With HSE06 hybrid DFT, we obtain for a Ge atom occupying a Se lattice site (4-fold site) in Bi2Se3O10 (C2/c) (1 out of 6) a calculated widest gap near the Fermi level of 3.326 eV, a calculated gap between filled and empty levels of 1.210 eV, a net spin moment of the cell of 2 μB and a largest spin moment on one atom of 0.320 μB.

With HISS, we obtain for a Sn atom occupying a vanadium lattice site in VSe (Cmcm) (1 out of 16) a calculated widest gap near the Fermi level of 2.372 eV, a calculated gap between filled and empty levels of 2.372 eV, a net spin moment of the cell of 3 μB and a largest spin moment on one atom of 2.716 μB.

With HSE06 hybrid DFT, we obtain for a neutral H interstitial in KCdSbCl6 (P312) (calculated in a cell of 27 atoms) a calculated widest gap near the Fermi level of 2.038 eV, a calculated gap between filled and empty levels of 2.038 eV, a net spin moment of the cell of 1 μB and a largest spin moment on one atom of 0.432 μB.

With GGA-PBEsol, we obtain for Cs4In2SeCl9 (Cm) (dopants on mutually distant sites) a calculated widest gap near the Fermi level of 1.422 eV and a calculated gap between filled and empty levels of 0.470 eV.

With HSE06+D3(BJ), we obtain for a neutral Tl interstitial in TlAu3O6 (C2/m) (30-atom cell) a calculated widest gap near the Fermi level of 1.835 eV and a calculated gap between filled and empty levels of 0.000 eV.

When undoped Cu2ZnSiS4 (orthorhombic, wurtzite-derived, Pmn21) is measured, the band gap is 3.04 eV. Calculations on an I atom occupying a S lattice site (site 1 of 3) in wurtz-stannite Cu2ZnSiS4 (6.25% I substitution) with DD-r²SCANH (remark: doubtful) yield a calculated widest gap near the Fermi level of 1.268 eV.

With M05-2X, we obtain for a neutral In vacancy in YInSe3 (P3m1) (35-atom cell) (remark: doubtful) a calculated widest gap near the Fermi level of 2.405 eV, a net spin moment of the cell of 1 μB and a largest spin moment on one atom of 0.092 μB.

With HSE06 hybrid DFT, we obtain for a Zn atom occupying a Cd lattice site (site 4 of 6) in Cd6HgSe7 (R3m) (1 out of 18) a calculated widest gap near the Fermi level of 1.010 eV and a calculated gap between filled and empty levels of 1.010 eV.

Calculations on GaAl3P4 (Pmm2) (under -0.75% of biaxial strain in the (100) plane ({110} on the underlying cubic axes)) with GGA-PBEsol yield a calculated widest gap near the Fermi level of 1.368 eV and a calculated gap between filled and empty levels of 1.368 eV.

With r²SCANh, we obtain for RbSn2Cl5 (Fmmm) a calculated widest gap near the Fermi level of 3.933 eV and a calculated gap between filled and empty levels of 3.933 eV.

With GGA-PBEsol, we obtain for a neutral Al vacancy (site 1 of 6) in Al6AsSb5 (Cm) (calculated in a cell of 48 atoms) (remark: doubtful: it relaxed to a cell whose proportions differ from the given one's by over 8%) a calculated widest gap near the Fermi level of 0.587 eV and a calculated gap between filled and empty levels of 0.000 eV.

With HSE06 hybrid DFT, we obtain for a neutral Cs interstitial in Cs2CuAuI6 (I4/mmm) (calculated in a cell of 30 atoms) a calculated widest gap near the Fermi level of 1.736 eV and a calculated gap between filled and empty levels of 0.000 eV.